Computed values

- non-crystalline InGaZnO4 formed by cooling at 270 kelvin per picosecond, Zn atom (bonded to 4 O at 1.90 to 2.04 Å), defect-free, quenched sample 5: r2SCAN with semicore states (remark: such values missed their lab check; a learned potential made the glass) nuclear quadrupole coupling constant C_Q of ⁶⁷Zn 17.9 MHz
- a-SiO2 with a surface OH coverage of 4.1 per nm², reaction O-[C5H13O2Si]* + Hf(MeCp)2Me(OMe) → O-Hf(MeCp)2(OMe)* + [C5H13O2Si]Me (Hf(MeCp)2Me(OMe) = methoxo(methyl)bis(methylcyclopentadienyl)hafnium) at a full inhibitor layer of trimethoxy(propyl)silane (bound by Si(nPr)(OMe)3 + H* → SiC5H13O2* + CH4O; 2.8 per nm²), less one molecule per cell,, 1.45 nm² cell: r2SCAN+rVV10 (remark: a spectator ligand has slipped on or left its metal; an unconfirmed saddle; one patch of a glass that a learned potential made; the slab has a lower form) net Bader charge of the reacting O atom at the TS -1.61 e, net Bader charge of the reacting Si atom at the TS 3.11 e, net Bader charge of the reacting Hf atom at the TS 2.43 e, net Bader charge of the reacting C atom at the TS -0.79 e